First-principles data

When interstitial H near the orthorhombic HfO₂(100)/amorphous Al₂O₃ interface (site in a-Al₂O₃ at 3.6 Å from interface no. 1, bound to 1 O in the +1 state and to 2 Al in the -1 state) is calculated with TASK (remark: one site in one model; includes a wider rearrangement of the stack; the same calculation in HSE06 missed its lab check), the U_eff (q = 0) is -3.59 eV.
When a 3-atom Mn cluster on Ir(111) (lowest form found, unreacted with the surface) is calculated with r2SCAN+rVV10 (remark: this method missed its lab check), the island binding energy per atom with respect to well-separated adatoms (> 0 if bound) is 0.03 eV, the energy to remove one atom from the cluster as an isolated adatom is 0.15 eV and the average energy per atom needed to remove all atoms of the cluster from the surface to vacuum as free atoms is 3.98 eV.
We ran DFT-HSE06 on Zn_Si near the a-SiO₂/a-InGaZnO₄ interface (layer: amorphous SiO₂, distance from interface 1: 1.1 Å, bonded atoms: 4 O) (remark: one site in one model; includes a wider rearrangement of the stack; involves a charge at which the stack's own anions bond to each other; not converged with the cell's size; this method missed its lab check; includes rebonding) and found that its unrelaxed trap level (+1 → 0, initial-state geometry) above the valence band top of amorphous InGaZnO₄ is 2.57 eV, its relaxation energy after the vertical transition from charge +1 to 0 is 1.93 eV, its unrelaxed trap level (0 → +1, initial-state geometry) above the valence band top of amorphous InGaZnO₄ is -0.10 eV, its relaxation energy after the vertical transition from charge 0 to +1 is 0.73 eV and its mass-weighted displacement ΔQ between charge states +1 and 0 is 37.6 amu^½ Å.
We ran rev-vdW-DF2 on the reaction cyclo[C(CH)CCCHCH]* → cyclo[CCCCHCH]* + CH* on Al-terminated D023-ZrAl3(110) (remark: this method missed its lab check) and found that its activation energy from the adsorbed reactant is 1.73 eV.
When Nb on 1L 1T-SnS₂ (one adsorbed atom) is calculated with rev-vdW-DF2 (remark: the same calculation in r2SCAN+rVV10 missed its lab check on barriers), the adatom migration barrier for hopping in the most favourable direction is 0.811 eV.
We ran r2SCAN+rVV10 on the band of the bend of OH bonded to Hf and Si (mixed with the Si-O stretch of OH bonded to Si; bend of OH bonded to Si; the higher in wavenumber of 2 such; 2 modes per cell) at the reacting site before the step Hf-O-H* + GaMe3 → Hf-O-GaMe2* + CH4 (earlier: HfCl4 binds at O-H and loses Cl as HCl, then H2O replaces the grafted group's Cl with OH, releasing HCl (three times)) on α-cristobalite SiO₂(101) with a single-silanol density of 4.9 nm⁻² (1.6 nm² supercell) and found that its share of the assigned vibration in the band is 36 %.
We ran rev-vdW-DF2//r2SCAN+rVV10 on the reaction SiH4 → SiH3* + H* (dissociative adsorption) on Pd(111) surface, no adsorbates or surface termination groups (surface cell area 1.05 nm²) (remark: not checked against measurements; its electronic state is in doubt) and found that its reaction energy ΔE, separated reactants → product is -2.26 eV and its E_rxn at the most stable site found (product vs. separated reactants) is -2.34 eV.
We ran a collision-limit estimate on CCSD(T)//PBE0-D3(BJ) on the gas-phase reaction Ga(C5Me5) → Ga + C5Me5 (remark: not checked against measurements) and found that its upper-limit estimate of log10(k_∞ / s⁻¹) at T = 200 °C is -19.7, its upper-limit estimate of log10(k_∞ / s⁻¹) at T = 300 °C is -13.3 and its upper-limit estimate of log10(k_∞ / s⁻¹) at T = 400 °C is -8.8.
We ran DFT-PBEsol on the band of the umbrella of CH3 bonded to Si (3 modes per cell) at the reacting site after the step O-H* + SiMe3(NMe2) → O-SiMe3* + HNMe2 on amorphous InGaZnO4 with 6.9 OH per nm² (1.2 nm² cell) (remark: not checked against measurements; one small patch, and a learned potential made the glass; the product may have lower forms; rough, from few k-points) and found that its IR intensity per cell summed over both in-plane directions is 100 km/mol.
When the complex formed by aluminum-site carbon and aluminum-site gallium in alpha-Al₂O₃ (R3̄c) (charge +3, spin 1, about C1 symmetry, nucleus: C with 3 O at 1.29 to 1.30 Å, part of the defect, 2.85 Å from the atom with the most spin) is calculated with r2SCAN on HSE06 geometries, the Voronoi atomic spin population ρ is 0.001 electrons.
When the band of the rock of CH2 bonded to C and N (mixed with the rock of CH3 bonded to C; rock of CH3 bonded to N; the higher in wavenumber of 2 such; one mode per cell) at the reacting site before the step N-Hf(NH2)(NEtMe)2* + NH3 → N-Hf(NH2)2(NEtMe)* + HNEtMe (earlier: Hf(NEtMe)4 binds at N-H and loses NEtMe as HNEtMe, then NH3 replaces the grafted group's NEtMe with NH2, releasing HNEtMe) on (0001)-oriented β-Si₃N₄ with 6.0 NH₂ and 6.0 NH surface species per nm² (1.5 nm² supercell) is calculated with r2SCAN+rVV10 (remark: such values missed their lab check in r2SCAN+rVV10), the harmonic normal-mode frequency is 1163 cm^-1.
We ran r2SCAN+rVV10 + harmonic transition-state theory on rescaled rev-vdW-DF2 geometries and vibrations on outward hopping of atomic S at the Nb(110) facet (1.6 S/nm², most stable site at 2.15–4.3 Å depth → most stable site at depth ≤ 2.15 Å) (remark: not checked against measurements) and found that its base-10 logarithm of the rate constant in s⁻¹ at 200 °C is -5.2, its base-10 logarithm of the rate constant in s⁻¹ at 300 °C is -2.1 and its base-10 logarithm of the rate constant in s⁻¹ at 400 °C is 0.2.